DFT results

When Sr on La's site next to a vacancy of O in rhombohedral LaAlO3 [R-3c] (charge +1, atom: Sr with 11 O at 2.58 to 2.79 Å and 3 Al at 3.20 to 3.26 Å, part of the defect) is calculated with r²SCAN ΔSCF (remark: such values missed their lab check, which had only other elements), the Sr 3d binding energy minus that of strontium substituting for lanthanum in charge state -1 is 0.39 eV, the initial-state Sr 3d binding-energy shift with respect to the Sr_La defect with charge -1 is 0.38 eV and the final-state contribution to the Sr 3d core-level shift relative to Sr on the La site in charge state -1 is 0.01 eV.